{"compound": "O3/H(1 ML, fcc)/Ru(0001)", "system": "intact molecule, surface coverage 0.99 nm^-2", "method": "r2SCAN+rVV10", "remark": "at best metastable, as a reacted form is lower in r2SCAN+rVV10; a bond of the surface opens", "net atoms-in-molecules (Bader) charge on the adsorbate [e]": -0.94, "Δφ upon adsorption [eV]": 0.44}
{"compound": "adsorbed Al atom on Mo(321)", "method": "rev-vdW-DF2", "net QTAIM charge on the adsorbate [e]": 0.44, "ΔΦ_ads at an area of 1.11 nm² per adsorbate [eV]": 0.02, "wavenumber of the stiffest harmonic adsorbate mode [cm^-1]": 265}